Simulation summary

When tetragonal AgCuIn2S4 in I-42m, no. 121 (shear strain of +2.25% between the [001] and [110] directions) is calculated with r2SCAN, the lowest photon energy hν with α ≥ 10 μm⁻¹ is 1.958 eV, the reflectance at 589 nm is 24.35 %, the refractive index at a wavelength of 589 nm is 2.802, the extinction coefficient at 589 nm is 0.600, the refractive index at a wavelength of 193 nm is 2.312 and the extinction coefficient at 193 nm is 1.682. When tetragonal CdGa2SnAs4 in I-42m, no. 121 is calculated with TPSSh, the calculated band gap Eg is 0.42 eV. We ran GW (G0W0 from PBE) on monoclinic TeAsCl in C2/m, no. 12 and found that its calculated minimum vertical band gap is 1.629 eV. When tetragonal Pd2AgSn in P4/mmm, no. 123 (at the lattice parameters of Pd2CuSn) is calculated with TM, the calculated band gap Eg is 0.00 eV.